First-principles data

Within r2SCAN, Pt4Ag3 (Cm, monoclinic) is found to have a mean Bader charge (Pt) of -0.18 e and a mean Bader charge (Ag) of 0.24 e.
NaTlCeCl6 (P-31c, trigonal) was studied in r2SCAN+rVV10, where its mean Bader charge (Na) equals 0.88 e, its mean Bader charge (Tl) equals 0.81 e, its mean Bader charge (Ce) equals 2.21 e and its mean Bader charge (Cl) equals -0.65 e.
Within r2SCAN, HgPd4F12 (I4/mmm) is found to have a mean Bader charge (Hg) of 1.35 e, a mean Bader charge (Pd) of 1.50 e and a mean Bader charge (F) of -0.61 e.
La4Ti5Si4O22 (C2/m, monoclinic) was studied in r2SCAN+U, where its mean Bader charge (La) equals 2.23 e, its mean Bader charge (Ti) equals 2.14 e, its mean Bader charge (Si) equals 3.33 e and its mean Bader charge (O) equals -1.50 e.
Within r2SCAN, Rb2CdSiO4 (C222_1, orthorhombic) is found to have a mean Bader charge (Rb) of 0.85 e, a mean Bader charge (Cd) of 1.30 e, a mean Bader charge (Si) of 3.29 e and a mean Bader charge (O) of -1.57 e.
AgMg2AlTe4 (I-42m, tetragonal) was studied in r2SCAN+rVV10, where its mean Bader charge (Ag) equals 0.16 e, its mean Bader charge (Mg) equals 1.60 e, its mean Bader charge (Al) equals 2.02 e and its mean Bader charge (Te) equals -1.35 e.
Li4P3 (Pnma, orthorhombic) was studied in r2SCAN, where its mean Bader charge (Li) equals 0.88 e and its mean Bader charge (P) equals -1.17 e.
Within r2SCAN+U, cubic perovskite BaFeO3 is found to have a mean Bader charge (Ba) of 1.59 e, a mean Bader charge (Fe) of 1.93 e and a mean Bader charge (O) of -1.17 e.